r2SCAN+SOC gives RhPt<sub>3</sub>Zn<sub>4</sub> in P4/mmm a mean density of states in a window of roughly ±0.2 eV centred on E<sub>F</sub> of 0.191 states/eV per atom.
MS2 predicts that Sc2SiGe in Amm2 has a mean density of states in a window of roughly ±0.2 eV centred on E<sub>F</sub> of 0.475 states/eV per atom and a Fermi velocity averaged over the Fermi surface of 4.732 10⁵ m/s.
HSE06 predicts that SnPbGe4 in Imm2 has a mean density of states in a window of roughly ±0.2 eV centred on E<sub>F</sub> of 0.095 states/eV per atom, an isotropic shear modulus μ (Hill approximation) of 33.76 GPa, a modulus of elasticity (Hill average) of 83.68 GPa, a ν<sub>VRH</sub> of 0.239, a longitudinal acoustic velocity (polycrystalline average) of 3.986 km/s and an isotropic aggregate V<sub>S</sub> of 2.333 km/s.
PBEsol predicts that Ti2TaWC4 in P2/m has a mean density of states in a window of roughly ±0.2 eV centred on E<sub>F</sub> of 0.341 states/eV per atom, an isotropic shear modulus μ (Hill approximation) of 221.6 GPa, a modulus of elasticity (Hill average) of 538.7 GPa, a ν<sub>VRH</sub> of 0.215, a longitudinal acoustic velocity (polycrystalline average) of 7.690 km/s and an isotropic aggregate V<sub>S</sub> of 4.632 km/s.
PBEsol predicts that Ca<sub>2</sub>Sn<sub>3</sub>Al in Cm has a mean density of states in a window of roughly ±0.2 eV centred on E<sub>F</sub> of 0.497 states/eV per atom, an isotropic shear modulus μ (Hill approximation) of 18.05 GPa, a modulus of elasticity (Hill average) of 47.77 GPa, a ν<sub>VRH</sub> of 0.324, a longitudinal acoustic velocity (polycrystalline average) of 3.748 km/s and an isotropic aggregate V<sub>S</sub> of 1.915 km/s.
HSE06 predicts that ScPdCdZn in F-43m has a mean density of states in a window of roughly ±0.2 eV centred on E<sub>F</sub> of 0.479 states/eV per atom, a Fermi velocity averaged over the Fermi surface of 6.738 10⁵ m/s, an isotropic shear modulus μ (Hill approximation) of 21.28 GPa, a modulus of elasticity (Hill average) of 59.45 GPa, a single-crystal elastic constant C11 of 106.0 GPa and a single-crystal elastic constant C12 of 91.37 GPa.
HSE12 gives Sc<sub>2</sub>SnTe<sub>4</sub> in Cmmm a mean density of states in a window of roughly ±0.2 eV centred on E<sub>F</sub> of 0.209 states/eV per atom.
LDA gives ordered ZrS<sub>0.5</sub>SeTe<sub>0.5</sub> in Pm a mean density of states in a window of roughly ±0.2 eV centred on E<sub>F</sub> of 0.184 states/eV per atom.
PBEsol predicts that ordered Sn<sub>0.2</sub>Ge<sub>0.8</sub> in R3m (1.5 GPa) has a mean density of states in a window of roughly ±0.2 eV centred on E<sub>F</sub> of 0.052 states/eV per atom.
HISS gives W<sub>8</sub>Hg in I4/mmm (ε_[001] = +2.4%, uniaxial) a mean density of states in a window of roughly ±0.2 eV centred on E<sub>F</sub> of 0.523 states/eV per atom, a total energy per atom referenced to zero strain of 10.68 meV/atom and a uniaxial stress (tension positive) of 8.889 GPa.
WC predicts that TaAu<sub>5</sub> in Cmmm has a mean density of states in a window of roughly ±0.2 eV centred on E<sub>F</sub> of 0.713 states/eV per atom.
LAK predicts that Pd<sub>2</sub>NiSn in Fm-3m (lattice parameters set to Pd<sub>2</sub>AgSn values) has a mean density of states in a window of roughly ±0.2 eV centred on E<sub>F</sub> of 0.914 states/eV per atom, a Fermi velocity averaged over the Fermi surface of 3.748 10⁵ m/s, a degree of spin polarisation around E<sub>F</sub> of -53.88 % and a largest local magnetic moment (spin contribution) of 0.875 μ_B.
LDA gives Y3Au2 in Cmmm (on the lattice of Y3Cu2) a mean density of states in a window of roughly ±0.2 eV centred on E<sub>F</sub> of 0.988 states/eV per atom.
r2SCAN+SOC gives CoPt<sub>3</sub> in I4/mmm a mean density of states in a window of roughly ±0.2 eV centred on E<sub>F</sub> of 0.999 states/eV per atom, a largest local magnetic moment (spin contribution) of 2.179 μ_B and a largest absolute orbital contribution to an atom's magnetic moment of 0.050 μ_B. In the lab, CoPt3 (L1_2 ordered, Pm-3m) shows an ordered moment of 1.64 μB (for Co, bulk, chemically ordered, polarized neutron scattering).
LDA predicts that MgCdInBi in Pmmm (ε_[001] = -0.8%, uniaxial) has a mean density of states in a window of roughly ±0.2 eV centred on E<sub>F</sub> of 0.409 states/eV per atom, a Fermi velocity averaged over the Fermi surface of 9.507 10⁵ m/s, a total energy per atom referenced to zero strain of 0.249 meV/atom and a uniaxial stress (tension positive) of -0.361 GPa.
PBEsol predicts that Ta<sub>4</sub>AlW<sub>5</sub> in P4/mmm has a mean density of states in a window of roughly ±0.2 eV centred on E<sub>F</sub> of 0.712 states/eV per atom.